Calculated properties

We ran HISS on the (110) surface of MoPt2Cu [P4/mmm] (7.8 Å film) and found that its calculated E_gap is 0.00 eV.

When the (100) Ta₄Mn surface [I4/m] (10.8 Å film) is calculated with HSE06, the calculated E_gap is 0.00 eV.

When the (010) MgZrNi₂ surface [Amm2] (8.4 Å film) is calculated with r2SCAN, the calculated E_gap is 0.00 eV.

When TaSn₂S₂Se₄ [C2/m] is calculated with r²SCAN+D3(BJ), the calculated E_gap is 0.00 eV.